Simulation summary

Within DFT (PBEsol), a (110) film of Cs2TlMnCl6 (about 8 Å thick (on the ordered crystal's own axes), with I for the outermost Cl) is found to have a DOS near E$_F$ (about ±0.2 eV) of 0.179 states/eV per atom, a spin polarization P close to the Fermi level of 85.57 % and a maximum site-projected spin moment of 3.799 μB. The (100) surface of tetragonal AlLaPtSi$_2$ [No. 107] (d$_{slab}$ = 6.5 Å) was studied in HSE06 hybrid DFT, where its DOS near E$_F$ (about ±0.2 eV) equals 0.345 states/eV per atom. trigonal SbSe$_2$ [No. 164] was studied in rVV10 (remark: doubtful: it relaxed to a cell whose proportions differ from the given one's by over 8%), where its DOS near E$_F$ (about ±0.2 eV) equals 0.675 states/eV per atom and its average Fermi velocity equals 5.066 10⁵ m/s. The (100) surface of monoclinic InPt$_2$Y [No. 11] (d$_{slab}$ = 10.5 Å) was studied in r2SCAN+SOC (remark: doubtful), where its DOS near E$_F$ (about ±0.2 eV) equals 0.483 states/eV per atom.